{"formula": "CuAl", "sg": "R-3m", "case": "(11-20) surface, 5.5 Å film", "xc": "WC", "remark": "doubtful: it includes the strain energy of another functional's geometry", "surface energy [J/m²]": 1.53}
{"formula": "zinc monoarsenide", "sg": "Pbca", "case": "(100) surface plane, 8.6 Å thick film", "xc": "BLYP+D3", "surface energy [J/m²]": 0.83}
{"formula": "molybdenum monoboride", "sg": "I41/amd", "case": "(110) surface plane, 6.6 Å thick film", "xc": "PET-OMAD-S (machine-learned potential)", "surface energy [J/m²]": 2.85}
{"formula": "lithium nickel oxide", "sg": "I41/amd", "case": "(001) surface plane, 4.2 Å thick film", "xc": "GGA-PBE", "surface energy [J/m²]": 1.16}
{"formula": "rutile tin dioxide", "sg": "P42/mnm", "case": "(001) surface plane, 4.8 Å thick film", "xc": "DFT-LDA", "surface energy [J/m²]": 2.39}
{"formula": "BeZn2S2Te", "sg": "Imm2", "case": "(010) surface, 7.8 Å film", "xc": "PET-OMat-S (machine-learned potential)", "surface energy [J/m²]": 0.36}
{"formula": "moganite (silica)", "sg": "C2/c", "case": "(001) surface plane, 10.3 Å thick film", "xc": "SevenNet-0 (machine-learned potential)", "surface energy [J/m²]": 1.96, "lab value": "SiO2 (amorphous): mean surface energy 0.26 J/m² (296 K, total surface energy (enthalpy), heat of solution)"}
{"formula": "Li3Ag", "sg": "P63/mmc", "case": "(0001) surface, 7.0 Å film", "xc": "GGA-PBEsol", "surface energy [J/m²]": 0.72}
{"formula": "Fe5Co4Ni", "sg": "P4/mmm", "case": "(110) surface plane, 7.9 Å thick film", "xc": "WC", "remark": "doubtful: it includes the strain energy of another functional's geometry", "surface energy [J/m²]": 2.77}
{"formula": "α-gallium oxide", "case": "(0001) surface plane, 6.7 Å thick film", "xc": "CHGNet 0.3.0+D3(BJ) (machine-learned potential)", "surface energy [J/m²]": 0.87}
{"formula": "Ba2CdAs2", "sg": "Cmc21", "case": "(100) surface plane, 6.8 Å thick film", "xc": "GGA-PBE", "remark": "doubtful: it includes the strain energy of another functional's geometry", "surface energy [J/m²]": 0.69}
{"formula": "InAlBAs3", "sg": "P3m1", "case": "(11-20) surface plane, 7.9 Å thick film", "xc": "WC", "remark": "doubtful: it includes the strain energy of another functional's geometry", "surface energy [J/m²]": 0.44}